tetragonal Ir8Pd in I4/mmm by DFT-r2SCAN → electronic density of states at the Fermi level N(EF) 1.03 per eV per atom
CaAuZn4 in Cmcm by DFT-r2SCAN → electronic density of states at the Fermi level N(EF) 0.44 per eV per atom